Pd5CdAs (P4/mmm) by r²SCAN => electronic DOS at the Fermi energy 0.29 per eV per atom
Sn₈RhCa₄ (No. 25) by r²SCAN => electronic DOS at the Fermi energy 0.50 per eV per atom
GaAu₂Sc₃ (No. 123) by r²SCAN => electronic DOS at the Fermi energy 0.56 per eV per atom
In₃Ti₃Hf (No. 176) by r²SCAN => electronic DOS at the Fermi energy 0.40 per eV per atom
Ti₅MnTe₁₀ (No. 2) by r2SCAN+rVV10 => electronic DOS at the Fermi energy 0.51 per eV per atom
Mg3AgZn8 (R3m) by r²SCAN => electronic DOS at the Fermi energy 0.22 per eV per atom
Co3Rh2 (Immm) by r²SCAN => electronic DOS at the Fermi energy 0.72 per eV per atom
Sc₈Sb (No. 139) by r²SCAN => electronic DOS at the Fermi energy 1.13 per eV per atom
Ag₅RhLa₆ (No. 65) by r²SCAN => electronic DOS at the Fermi energy 0.89 per eV per atom
Zr₈C₃ON₄ (No. 166) by r²SCAN => electronic DOS at the Fermi energy 0.27 per eV per atom
ZnNi₂Mn (No. 225) by r²SCAN => electronic DOS at the Fermi energy 0.25 per eV per atom
Rh₄YSr₂Sb₃ (No. 115) by r²SCAN => electronic DOS at the Fermi energy 0.49 per eV per atom
SnRhZr (No. 189) by r²SCAN => electronic DOS at the Fermi energy 0.22 per eV per atom
ZnRu₆V₅ (No. 65) by r²SCAN => electronic DOS at the Fermi energy 0.70 per eV per atom
AlRh₄Mg₃Y₁₆ (No. 160) by r²SCAN => electronic DOS at the Fermi energy 0.73 per eV per atom
Pd₂Mg₃Ca₂ (No. 12) by r²SCAN => electronic DOS at the Fermi energy 0.49 per eV per atom